Calculated properties

DD-PBE0 on HSE06 geometries run on monoclinic ZrO2 [No. 14], Ti_{Zr}-V_{O}, charge +1, spin 1/2, on the O site with 3 Zr at a mean 2.09 Å, about C1 symmetry, nucleus: O with 1 Ti at 2.12 Å and 3 Zr at 2.14 to 2.25 Å, 2.12 Å from the atom with the most spin finished: isotropic ¹⁷O HFCC = -4.10 MHz, uniaxial hyperfine constant b of the oxygen-17 nucleus (A∥ = a + 2b) = -2.80 MHz, ¹⁷O quadrupole coupling constant = 0.41 MHz, spin-up minus spin-down electron count in the atom's Voronoi cell = 0.017 electrons